Computed values

crystal	space group	case	functional	remark	result
HfB2	#191	AlB2-type, (10-10)[-12-10] shear, other stress components relaxed	r²SCAN	-	volumetric strain at a shear strain of 19.9% 3.6 %; volumetric strain at a shear strain of 21% 4.1 %; volumetric strain at a shear strain of 21.9% 4.6 %; volumetric strain at a shear strain of 22.8% 5.2 %; volumetric strain at a shear strain of 24.5% 6.6 %
melt-quenched amorphous InGaZnO4 (quench rate 270 K/ps)	-	Zn atom (neighbours O at 1.93, 1.96, 2.17 and 2.38 Å; H at 1.66 Å; nearest metal In at 2.65 Å; 1.66 Å from the defect) at an O vacancy with one H 3.0 Å away (charge -1; as H on metal; the missing O was bonded to 1 In, 1 Ga and 1 Zn; the metals nearest to the vacant site are Zn at 1.6 Å, In at 2.0 Å, Ga at 2.5 Å, Zn at 3.1 Å and Zn at 3.5 Å)	HSE06 on r2SCAN geometries	such values missed their lab check; a learned potential made the glass; it may ionize in a larger cell; metals trap two of the electrons, and in HSE06 such forms are almost never as stable as charge +1; includes a lasting rearrangement of the glass	⁶⁷Zn quadrupolar coupling constant C_Q 44.4 MHz; asymmetry ηQ of the quadrupole coupling tensor 0.38
(101) twin boundary of MnP-structure NiSi doped with C on an interstitial site	-	one solute per 1.01 nm² of boundary area	RPBE	not checked against measurements; the fracture surfaces are metastable; may depend strongly on the coverage	Rice-Wang change in work of separation per solute atom, solute at its most stable site on either fracture surface (negative if embrittling) -1.02 eV
dicobalt hexacarbonyl tert-butylacetylene adsorbed on hydroxylated monoclinic HfO2(-111), with 2.3 terminal OH, 2.3 bridging OH and 2.3 H2O per nm²	-	molecular adsorption, coverage 0.76 nm⁻²	RPBE-D3//r2SCAN+rVV10	not checked against measurements	binding energy to the surface (negative if bound) -0.80 eV
free-standing pentagonal PdSe2 ML with Nb on one Pd site	-	-	HSE	the same atoms are lower as another defect; a charge is only barely stable; such values missed their lab check	charge-state transition level (0/1−) referenced to the VBM 2.16 eV; charge-state transition level (0/1−) under the CBM 0.05 eV; ε(0/-1) − E_vac -3.81 eV; charge-state transition level (1−/2−) referenced to the VBM 2.77 eV; charge-state transition level (1−/2−) under the CBM -0.56 eV; ε(-1/-2) − E_vac -3.20 eV
gaseous CHFBr	-	name: bromofluoromethyl radical	binary-encounter-Bethe (BEB) theory on G0W0 levels//ωB97X-D3(BJ)	not checked against measurements	total ionisation cross section σ_ion for 70 eV electrons 7.28 Å²; total ionisation cross section σ_ion for 100 eV electrons 7.16 Å²; total ionisation cross section σ_ion for 200 eV electrons 5.80 Å²; total ionisation cross section σ_ion for 500 eV electrons 3.47 Å²; total ionisation cross section σ_ion for 1000 eV electrons 2.12 Å²
isolated Cu adatom on Au(100)	-	-	transition-state theory on r2SCAN+rVV10	this method missed its lab check on barriers; the prefactor is assumed, and may be tenfold off	single-path rate of place exchange between adatom and surface atom at 25 °C 1.8e+07 s⁻¹; single-path rate of place exchange between adatom and surface atom at 100 °C 2.2e+08 s⁻¹; single-path rate of place exchange between adatom and surface atom at 250 °C 3.7e+09 s⁻¹; single-path rate of place exchange between adatom and surface atom at 400 °C 1.8e+10 s⁻¹
second transition state in the aqueous cleavage of the Si-C bond of SiF3-CH2OH (a cluster model of a low-k film, as made or after a plasma) by F⁻	-	3 further explicit waters, etchant at 1 mol/L, associative path; at this point: Si-O forms	B3LYP-D4/C-PCM	-	length of the Si–C bond to the leaving group 1.905 Å; magnitude of the imaginary frequency ν‡ 65 cm^-1; forming Si–O bond distance 2.772 Å; angle of the bond being formed to the leaving-group bond 79 degrees
aqueous reaction [TaO(OH)4(H2O)]⁻ + C2H5NO2 → [TaO(C2H4NO2)(OH)3]⁻ + 2 H2O	-	ligand, in any protonation state: acetohydroxamate	PBE0-D3(BJ)/SMD//B3LYP-D4 with 12 explicit outer waters	not checked against measurements, and ωB97M-V/SMD's mean absolute error on binding constants is 2.5 log units	common logarithm of the reaction equilibrium constant at 25 °C 8.1
HF-dosed fluorinated α-Al2O3(0001), 15.3 bridging F/nm² before dosing and 2.9 HF/nm² adsorbed	-	in-plane supercell area: 1.37 nm2	r2SCAN+rVV10	a rebuilt layer, which a real surface needn't reach	highest occupied energy level in the top half of the slab with respect to vacuum -8.56 eV; conduction band minimum of the slab's upper half relative to vacuum -1.74 eV
HNMe2 adsorbed on α-quartz SiO2(10-10) with 7.6 vicinal silanols per nm²	-	coverage 0.76 per nm², reacted: C2H8N (with H from the surface, unbound)	rev-vdW-DF2//r2SCAN+rVV10	the same calculation in r2SCAN+rVV10 missed its lab check; other products may be lower	reactive chemisorption energy, gas-phase reference (negative = exothermic) -1.02 eV
WC	P-6m2	WC-type structure, under a constant hydrostatic pressure of 8 GPa, in tension along [2-1-10], other stresses relaxed, stress and strain counted from the hydrostatic state	RPBE	-	true tensile stress σ at ε = 15% 57.4 GPa; true tensile stress σ at ε = 17.5% 61.5 GPa; true tensile stress σ at ε = 20% 64.3 GPa; true tensile stress σ at ε = 22.5% 65.3 GPa; true tensile stress σ at ε = 25% 64.9 GPa